Simulation summary

At the r2SCAN+D3(BJ) level, SrIn2O4 (space group R-3m) shows a density of 5.716 g/cm³, a mean distance to the nearest neighbour of 2.117 Å, a lattice constant a of 3.741 Å, a lattice constant c of 27.41 Å and a mean distance from the In site to its first shell of neighbours of 1.977 Å.